Calculated properties

compound & case & functional & restoring force on the CuI group at t = 23.72 fs [eV/Å] & restoring force on the CuI group at t = 48.87 fs [eV/Å] & restoring force on the CuI group at t = 75.71 fs [eV/Å] & restoring force on the CuI group at t = 105.79 fs [eV/Å] & restoring force on the CuI group at t = 141.14 fs [eV/Å] & restoring force on the CuI group at t = 188.97 fs [eV/Å] \\
\hline
I/Cu(111) at a coverage of 1.5 atoms/nm² & recoil ejection of CuI from the surface, CuI kicked as a unit along the outward surface normal, shared ligands included, bound by 9 Cu-Cu and 2 I-Cu bonds, Cu 2.22 Å below the topmost atom, 0.66 nm² supercell, T = 0 K, one 5.343 eV recoil trajectory & r2SCAN molecular dynamics & 1.61 & 1.64 & 1.71 & 1.60 & 1.32 & 1.01 \\